Simulation summary

Q: What does r²SCAN+rVV10 give for HfCl4 adsorbed on a full inhibitor layer of pinacolborane (bound by HBpin + H* → BC6H12O2* + H2; 1.7 per nm²), less one molecule per cell, on amorphous Si3N4 with 4.3 NH2 and 4.3 NH per nm² (1.16 nm² cell) (remark: one patch of a glass that a learned potential made; the slab has a lower form)?
A: The shortest distance from the molecule's Cl to the surface's H is 2.19 Å, the shortest distance from the molecule's Hf to the surface's N is 2.39 Å, the height of the precursor's Hf above the undisturbed layer's top heavy atom is -2.2 Å and the net Bader charge of the adsorbed molecule is -0.15 e.

Task: estimate the r²SCAN+rVV10 result for MoCl5 adsorbed on a full inhibitor layer of (dimethylamino)trimethylsilane (bound by SiMe3(NMe2) + H* → SiC3H9* + C2H7N; 2.5 per nm²), less one molecule per cell, on α-cristobalite SiO2(101) slab terminated by single silanols at a coverage of 4.9 nm⁻² (surface cell area 1.63 nm²).
Answer: shortest distance from the molecule's Cl to the surface's H 2.26 Å, height of the precursor's Mo above the undisturbed layer's top heavy atom 0.3 Å and net Bader charge of the adsorbed molecule 0.01 e

Task: estimate the r²SCAN+rVV10 result for WOCl4 adsorbed on a full inhibitor layer of (dimethylamino)trimethylsilane (bound by SiMe3(NMe2) + H* → SiC3H9* + C2H7N; 2.7 per nm²) on amorphous Al2O3 with 7.2 OH per nm² (1.11 nm² cell) (remark: one patch of a glass that a learned potential made; the slab has a lower form).
Answer: shortest distance from the molecule's Cl to the surface's H 2.33 Å, height of the precursor's W above the undisturbed layer's top heavy atom 0.3 Å and net Bader charge of the adsorbed molecule -0.03 e

Task: estimate the r²SCAN+rVV10 result for HfCl4 adsorbed on a full inhibitor layer of pyridine (bound by pyridine → C5H4N* + H*; 2.0 per nm²) on OH-terminated a-MoO3 (4.1 OH/nm²) as a model for molybdenum native oxide (surface cell area 1.46 nm²) (remark: its electronic state is in doubt; one patch of a glass that a learned potential made).
Answer: shortest distance from the molecule's Cl to the surface's H 2.05 Å, shortest distance from the molecule's Hf to the surface's O 1.91 Å, height of the precursor's Hf above the undisturbed layer's top heavy atom -1.0 Å and net Bader charge of the adsorbed molecule -0.25 e